Calculated properties

## Al$_7$Sb$_5$As$_2$ [R3m], pressure: 4.5 GPa
hybrid DFT (HSE06) results
theoretical energy gap: 1.26 eV

## La$_2$Pt$_3$ZnSn$_4$ [P$\bar{4}$m2]
LAK results
theoretical energy gap: 0.00 eV